{"formula": "LiVMoO6", "sg": "Cm, No. 8", "xc": "r2SCAN meta-GGA", "mean atomic volume [Å3/atom]": 12}
{"formula": "Mn2Pd9Bi", "sg": "P4/mmm, No. 123", "xc": "r2SCAN meta-GGA", "volume magnetization μ_0M [T]": 0.61, "DOS spin polarization at E_F [%]": -20}